Simulation summary

cyclo[C(CH)CCHCHCH](ads) on Ni₂Al₃(10-11), Al-terminated was studied in r²SCAN+rVV10//rev-vdW-DF2 (remark: the same calculation in rev-vdW-DF2 missed its lab check), where its energy of formation from CH₄(g) and H₂(g) equals 7.08 eV.
Within HISS, an O vacancy near the interface of monoclinic-phase ZrO₂(001) on an amorphous SiO₂ layer (3.5 Å into the monoclinic ZrO2 from interface 2, at a site bonded to 3 Zr, Fermi level at the VBM of monoclinic ZrO2, against O2 molecules) (remark: one site in one model; the defect moves or rebonds away from this site; not checked against measurements) is found to have a defect formation energy E_f for q = +2 of -2.79 eV.
Within r2SCAN, interstitial O near the Ge(001)/GeO₂ interface (1.2 Å deep on the Ge side of interface 1, 2 Ge bonds for q = 0, 2 Ge bonds for q = -2, EF = E_VBM(Ge), μ from O₂ molecules) (remark: one site in one model; the defect moves or rebonds away from this site; not converged with the cell's size; not checked against measurements) is found to have a defect formation energy E_f for q = 0 of -2.33 eV and a defect formation energy E_f for q = -2 of -1.14 eV.
a germanium vacancy close to the interface between SiO₂ and Si₀.₇₅Ge₀.₂₅(110) strained to the Si lattice constant (2.8 Å into the Si0.75Ge0.25 from interface 1, at a site bonded to 4 Si, Fermi level at the VBM of Si0.75Ge0.25, against Ge) was studied in HISS (remark: one site in one model; includes a wider rearrangement of the stack; not converged with the cell's size; not checked against measurements), where its defect formation energy E_f for q = 0 equals 4.36 eV.
Within HISS, an O vacancy holding one H in amorphous In-Sn oxide (In:Sn = 9:1) (mean over sites, Fermi level at the conduction band minimum, against ½O₂ and ½H₂) (remark: a learned potential made the glass; not checked against measurements; some of its traps are shallow in r2SCAN, and may ionise in a larger cell) is found to have an E^f (q = +1) of 3.03 eV.
Within r2SCAN, interstitial F near the interface of amorphous Al2O3 on amorphous InGaZn4O7 (0.3 Å into the amorphous Al2O3 from interface 1, bonded to 2 Al at charge +3, bonded to 1 Al + 1 Zn at charge -1, Fermi level at the VBM of amorphous InGaZn4O7, against F2 molecules) (remark: one site in one model; not checked against measurements) is found to have a defect formation energy E_f for q = 0 of -0.65 eV and a defect formation energy E_f for q = -1 of -0.50 eV.
Within HISS, interstitial H near the interfaces of HfO₂ over SiO₂ on Si(001) (2.8 Å into the amorphous SiO2 from interface 3, the second interface of SiO2 with HfO2, bonded to 1 O at charge +1, bonded to 1 Hf at charge -1, Fermi level at the VBM of Si, against H2 molecules) (remark: one site in one model; not checked against measurements) is found to have a defect formation energy E_f for q = +1 of -0.28 eV and a defect formation energy E_f for q = -1 of 1.48 eV.
Within HSE06, interstitial H near the Si(111)/SiO₂ interface (d = 2.0 Å from interface 1 into the a-SiO₂, q = +1: bonded to 1 O, q = -1: bonded to 1 Si, Fermi level at the valence-band maximum of Si, relative to H₂ molecules) (remark: one site in one model; its rebonding leaves an atom further out short of a bond; the defect moves or rebonds away from this site; not checked against measurements) is found to have a defect formation energy E_f for q = 0 of 1.15 eV.
Within HISS, a Ga vacancy near the interface of an Al₂SiO₅ layer on a GaN(0001) substrate (3.5 Å inside GaN from interface 1 (GaN Ga face (0001) against Al₂SiO₅), bonded to 4 N, EF at the top of the GaN valence band, μ_Ga = μ(α-Ga)) (remark: one site in one model; a hybrid's energy for a metal is a doubtful reference; not checked against measurements) is found to have a defect formation energy E_f for q = 0 of 7.93 eV, a defect formation energy E_f for q = -1 of 9.96 eV, a defect formation energy E_f for q = -2 of 12.29 eV and a defect formation energy E_f for q = -3 of 15.19 eV.
Within HSE06 (relaxed in HSE06), an O vacancy holding one H in amorphous In-Mg oxide (In:Mg = 5:1) (mean over sites, Fermi level at the conduction band minimum, against ½O2 and ½H2) (remark: a learned potential made the glass; not checked against measurements) is found to have an E^f (q = +1) of 2.71 eV.
NH₂ on CH₂CHCH₂/Rh(211) at a precoverage of 2.8 CH₂CHCH₂/nm² (1.07 nm² of surface per periodic cell) was studied in rev-vdW-DF2 (remark: this method missed its lab check on clean surfaces), where its energy of formation from NH₃(g) and H₂(g) equals -0.51 eV and its E_ads − E_ads(clean surface), positive if weaker equals 0.48 eV.
substitutional F on the O site in amorphous Ga-Zn-O (Ga:Zn = 5:1) (in place of an O atom that had three Ga neighbors at 1.85, 1.86 and 1.96 Å, Fermi level at the bottom of the conduction band, with 1/2 F₂ and 1/2 O₂ as references) was studied in HSE06 (relaxed in HSE06) (remark: a learned potential made the glass; not checked against measurements; one site in one model; may include the glass's own relaxation; includes a lasting rearrangement of the glass), where its E^f (q = +1) equals -0.11 eV.